{"compound": "NbWSe4", "space_group": "P-6m2", "system": "on the lattice of NbWS4", "method": "vdW-DF-cx", "electronic density of states near the Fermi level (within about 0.2 eV) [states/eV per atom]": 0.468}
{"compound": "VZrTiN3", "space_group": "P3m1", "method": "RPBE", "electronic density of states near the Fermi level (within about 0.2 eV) [states/eV per atom]": 0.508}